crystal & symmetry & system & method & remark & result & measured \\
\hline
Ti5W4 & #164 & on the lattice of V5W4 & HISS & - & computed bandgap energy 0.00 eV & - \\
Pt5IrGe2Si & #38 & - & DFT (PBEsol) & - & crystal density 16.48 g/cm³; mean nearest-neighbor separation 2.447 Å; lattice parameter a 3.705 Å; b 10.39 Å; cell parameter along the c axis 7.022 Å; Ir-site bond length averaged over the 11 nearest neighbours 2.762 Å & - \\
BaCuZnIn & #160 & - & hybrid DFT (HSE06) & - & E_form -0.23 eV/atom & - \\
CdHg3TeSSe2 & Amm2 & - & DFT (PBEsol) & - & E_form -0.24 eV/atom & - \\
BaNbNO2 & #99 & - & hybrid DFT (HSE06) & - & crystal density 6.259 g/cm³; mean nearest-neighbor separation 2.088 Å; lattice parameter a 4.021 Å; cell parameter along the c axis 4.533 Å; Ba-site bond length averaged over the 8 nearest neighbours 2.840 Å & - \\
KTaO3 & #221 & - & DFT (PBEsol) & doubtful: two programs disagree under PBEsol & low-frequency dielectric constant 699.7 & static permittivity = 242 (cubic perovskite, 298 K) \\
Cu2Co2PtNi & #123 & +1% biaxial strain in the (001) plane & DFT (PBEsol) & without LO-TO splitting & highest phonon wavenumber at q = 0 (without LO–TO splitting) 279 cm-1 & - \\
8H-SiC & P63mc & at 6 GPa & optB88-vdW & - & computed direct gap Eg,dir 3.023 eV & SiC (3C, F-43m) at ambient pressure: smallest direct gap = 6.0 eV (298 K) \\
Cs2KZrOH5 & #107 & -0.5% uniaxial strain along [100] & DFT (r2SCAN) & without LO-TO splitting & highest phonon wavenumber at q = 0 (without LO–TO splitting) 1464 cm-1 & - \\
Ti4RhPd & P4/mmm & - & DFT (r2SCAN) & - & ab-plane electron-phonon resistivity at room temperature 18.71 μΩ-cm; c-axis ρe-ph at room temperature 39.12 μΩ-cm; λ 0.310; electronic MFP λe (T = 300 K) 6.664 nm & - \\
Pt2CuGa2 & #164 & - & rev-vdW-DF2 & - & average volume per atom 16.1 Å3/atom & - \\
CsKH2 & R3m & - & optB88-vdW & - & softest optical mode frequency at q = 0 (negative if unstable) 58.61 cm-1 & - \\
KSbTe2 & #15 & - & hybrid DFT (HSE06) & - & computed direct gap Eg,dir 1.570 eV & - \\
Th3P4-type Zr3N4 & - & -0.5% biaxial strain in the (110) plane & DFT (PBEsol) & without LO-TO splitting & highest phonon wavenumber at q = 0 (without LO–TO splitting) 656 cm-1 & - \\
TaNbWMo & I4/mmm & -0.5% biaxial strain in the (001) plane & DFT (PBEsol) & without LO-TO splitting & highest phonon wavenumber at q = 0 (without LO–TO splitting) 252 cm-1 & - \\
TaNbCo6 & Fm-3m & +1% biaxial strain in the (110) plane & hybrid DFT (HSE06) & - & average volume per atom 11.7 Å3/atom & - \\